DFT-r2SCAN predicts that triclinic CsAgBiF₆ in P1 has an unsigned on-site spin magnetic moment (Ag, w/ SOC) of 0.54 Bohr magnetons.

DFT-r2SCAN gives Na3Li2AlSi2O8 in Cmce a zz component of the Li electric-field-gradient tensor in its principal axis system of 0.095 ×10²¹ V/m², an EFG asymmetry parameter η at the Li site of 0.99, an absolute value of the nuclear quadrupole coupling constant of lithium of 0.092 MHz, a max. NQR freq. (Li) of 0.053 MHz, a zz component of the Al electric-field-gradient tensor in its principal axis system of 0.76 ×10²¹ V/m² and an EFG asymmetry parameter η at the Al site of 0.11.

r2SCAN+rVV10 gives rock-salt SnSe in Fm-3m a reflectivity at 450 nm of 68 %, a reflectivity at 550 nm of 64 %, a reflectivity at 633 nm of 61 % and a reflectivity at 650 nm of 61 %.

DFT-r2SCAN predicts that monoclinic ZrNi₃Zn₉ in C2/m has a V/N of 13.6 Å³/atom.